amorphous In-Ga oxide (In:Ga = 2:1), O atom (bonded to 1 In and 2 Ga; to 2 In and 2 Ga without the defect; 2.64 Å from the defect) at an O vacancy holding two H (charge +2; as one H on metal and a hydroxyl; the missing O was bonded to 1 In and 2 Ga; nearest metals Ga at 1.8 Å, Ga at 2.0 Å, In at 2.6 Å, In at 3.3 Å and In at 3.3 Å) by r2SCAN (remark: not checked against measurements; a learned potential made the glass; includes a lasting rearrangement of the glass; without the cell's charged background, about 0.2 eV higher per unit of positive charge; with the core hole its sign may differ) -> initial-state O 1s binding-energy shift (relative to its element's mean in the defect-free film) 0.27 eV, initial-state O 1s binding-energy shift (relative to the same atom without the defect) 0.00 eV